Crystal  Space group  Functional  Calculated band gap Eg [eV]
RbCuTe2  P4/nmm  DFT-HSE06  0.0
monoclinic barium yttrium iron oxide Ba₂YFeO₅  P2₁/c, monoclinic  DFT-HSE06  4.4
spinel Lu₂CdSe₄  -  DD-r2SCANH with spin-orbit coupling  1.8
triclinic Y₁₆SnC₇S₈  P1̄, triclinic  DFT-HSE06  0.0